| crystal | space group | theory | result |
|---|---|---|---|
| K2Gd4Cu4S9 | C2/m, #12 | r²SCAN | electron DOS mass m_de 1.4 m₀; electron effective density of states (Nc) at 300 K 4e+19 cm⁻³; energy difference from the first conduction band to the next with the same spin 0.63 eV; m_h* 1.4 m₀; hole DOS effective mass 2.1 m₀; N_V (300 K) 7.4e+19 cm⁻³ |
| BaSrNCl | R-3m, #166 | r2SCAN+rVV10 | electron DOS mass m_de 1.3 m₀; electron effective density of states (Nc) at 300 K 3.8e+19 cm⁻³; ΔE to next CB 0.43 eV; m_h* 7.5 m₀; hole DOS effective mass 12 m₀; N_V (300 K) 9.9e+20 cm⁻³ |
| α-CrPO4-type SrCo2Fe(PO4)3 | - | r2SCAN+U | electron DOS mass m_de 18 m₀; electron effective density of states (Nc) at 300 K 1.9e+21 cm⁻³; energy difference from the first conduction band to the next with the same spin 0.00 eV; m_h* 4.4 m₀; hole DOS effective mass 4.0 m₀; N_V (300 K) 2e+20 cm⁻³ |
| La2SeF4 | P42/mnm, #136 | r²SCAN | electron DOS mass m_de 2.5 m₀; electron effective density of states (Nc) at 300 K 1e+20 cm⁻³; ΔE to next CB 0.04 eV; m_h* 1.9 m₀; hole DOS effective mass 2.7 m₀; N_V (300 K) 1.1e+20 cm⁻³ |
| Co3(P2O7)2 | P-1, #2 | r2SCAN+U | electron DOS mass m_de 18 m₀; electron effective density of states (Nc) at 300 K 1.8e+21 cm⁻³; energy difference from the first conduction band to the next with the same spin 0.07 eV; hole DOS effective mass 22 m₀; N_V (300 K) 2.5e+21 cm⁻³; valence-band separation E_v1 − E_v2 within the VBM spin channel 0.26 eV |
| AgZn2GaS4 | I-42m | r²SCAN | electron DOS mass m_de 0.19 m₀; electron effective density of states (Nc) at 300 K 2.1e+18 cm⁻³; ΔE to next CB 1.36 eV; m_h* 1.1 m₀; hole DOS effective mass 1.8 m₀; N_V (300 K) 6.2e+19 cm⁻³ |
| In2ZrCl5F | I4mm, #107 | r2SCAN+rVV10 | electron DOS mass m_de 2.2 m₀; electron effective density of states (Nc) at 300 K 8.4e+19 cm⁻³; ΔE to next CB 0.50 eV; m_h* 0.70 m₀; hole DOS effective mass 0.77 m₀; N_V (300 K) 1.7e+19 cm⁻³ |
| Cs2NiAtO6 | C2/m, #12 | r2SCAN+U | electron DOS mass m_de 12 m₀; electron effective density of states (Nc) at 300 K 1.1e+21 cm⁻³; energy difference from the first conduction band to the next with the same spin 0.20 eV; m_h* 23 m₀; hole DOS effective mass 19 m₀; N_V (300 K) 2.1e+21 cm⁻³ |